First-principles data

Calculations on Na$_2$TaBiO$_6$ (#146) (biaxially strained by -0.8% in the (0001) plane) with DD-r2SCANH yield a calculated bandgap energy of 3.41 eV.

Calculations on TaW3Mo4 (Pmmm) with PET-OMat-S (machine-learned potential) yield a min. optical phonon freq. at Γ (imag. as negative) of 98.11 1/cm.

With LAK, we obtain for RuP4 (C2221) a calculated bandgap energy of 1.21 eV. In experiments on RuP4 (r, CdP4 type, P21/c), the band gap is 0.38 eV (powder, 300 to 500 K, thermal gap, twice the resistivity activation energy, resistivity vs temperature).

Calculations on Sr4Zn3HgAs4 (P1) with r²SCAN (remark: without LO-TO splitting) yield a highest optical phonon frequency at Γ of 191 1/cm.